Crystal; Symmetry; System; Method; Remark; Substitution energy E_sub [eV]
Ti3IrO; I4/mcm; indium substituting for iridium, substitution level 1/8; SOGGA; doubtful: it includes the strain energy of another functional's geometry; 1.44
Ca2Pd4SnSi3; P-4m2; germanium substituting for silicon (5-fold site), substitution level 1/12; DFT (LDA); doubtful: it includes the strain energy of another functional's geometry; 0.27